DFT results

When tricarbonyl(trimethylenemethane)ruthenium adsorbed on chlorine-functionalized SiO$_{2}$(101) in the α-cristobalite phase with 4.9 Cl per nm² (A = 1.63 nm², P = 10 Pa) is calculated with transition-state theory on optB88-vdW//r2SCAN+rVV10 (remark: not checked against measurements), the log10(equilibrium coverage) of the molecularly adsorbed species at 250 °C, as a fraction of sites and with reactions neglected is -8.3.
We ran transition-state theory on rev-vdW-DF2//r2SCAN+rVV10 on tetrakis(dimethylamido)hafnium adsorbed on a full inhibitor layer of 1,2,4-triazole (bound by triazole → C2H2N3* + ½ H2; 5.4 per nm²), less one molecule per cell, on bare Cu(111) slab (A = 1.48 nm², P = 10 Pa) (remark: not checked against measurements; a better pose may have been missed; the inhibitors move aside, over an unknown barrier; with estimated vibrations) and found that its log10(equilibrium coverage) of the molecularly adsorbed species at 250 °C, as a fraction of sites and with reactions neglected is -7.3.
When (dimethylamino)dimethyl(octyl)silane adsorbed on amorphous Si3N4 with 4.3 NH2 and 4.3 NH per nm² (2.33 nm² cell, gas at 10 Pa) is calculated with transition-state theory on rev-vdW-DF2//r2SCAN+rVV10 (remark: not checked against measurements; one patch of a glass that a learned potential made; the slab has a lower form), the log10(equilibrium coverage) of the molecularly adsorbed species at 250 °C, as a fraction of sites and with reactions neglected is -7.8.
When tricarbonyl(cycloheptatriene)molybdenum adsorbed on a full inhibitor layer of bis(dimethylamino)dimethylsilane (bound by SiMe2(NMe2)2 → SiC4H12N* + C2H6N*; 1.3 per nm²), less one molecule per cell, on bare W(110) (1.48 nm² cell, gas at 10 Pa) is calculated with transition-state theory on rev-vdW-DF2//r2SCAN+rVV10 (remark: not checked against measurements; the adsorbed molecule has taken so much charge that it has all but reacted; with estimated vibrations), the log10(equilibrium coverage) of the molecularly adsorbed species at 250 °C, as a fraction of sites and with reactions neglected is 0.0.
We ran transition-state theory on rev-vdW-DF2//r2SCAN+rVV10 on tricarbonyl(2,3-dimethylbutadiene)ruthenium adsorbed on a full inhibitor layer of pyridine (bound by pyridine → pyridine*; 2.5 per nm²) on bare Ru(0001) slab (A = 1.57 nm², P = 10 Pa) (remark: not checked against measurements; it binds more strongly between the inhibitors; with estimated vibrations) and found that its log10(equilibrium coverage) of the molecularly adsorbed species at 250 °C, as a fraction of sites and with reactions neglected is -9.5.
We ran transition-state theory on ωB97M-V//r2SCAN+rVV10 on Mo(CO)6 adsorbed on a full inhibitor layer of CF3COOH (bound by CF3COOH + OH* → C2O2F3* + H2O; 3.6 per nm²) on amorphous Al2O3 with 7.2 OH per nm² (1.11 nm² cell, gas at 10 Pa) (remark: not checked against measurements; one patch of a glass that a learned potential made; the slab has a lower form; with estimated vibrations) and found that its log10(equilibrium coverage) of the molecularly adsorbed species at 250 °C, as a fraction of sites and with reactions neglected is -7.1.
We ran transition-state theory on optB88-vdW//r2SCAN+rVV10 on tetrakis(dimethylamido)hafnium adsorbed on a full inhibitor layer of pyridine (bound by pyridine → C5H4N* + ½ H2; 4.6 per nm²), less one molecule per cell, on bare Mo(110) slab (A = 1.54 nm², P = 10 Pa) (remark: not checked against measurements; with estimated vibrations) and found that its log10(equilibrium coverage) of the molecularly adsorbed species at 250 °C, as a fraction of sites and with reactions neglected is -8.4.
We ran transition-state theory on rev-vdW-DF2//r2SCAN+rVV10 on tetrakis(dimethylamido)hafnium adsorbed on H/Si$_{0.5}$Ge$_{0.5}$(100)-(2×1) (two H per dimer, one on each atom) (A = 1.22 nm², P = 10 Pa) (remark: not checked against measurements; one random arrangement of the alloy) and found that its log10(equilibrium coverage) of the molecularly adsorbed species at 250 °C, as a fraction of sites and with reactions neglected is -9.8.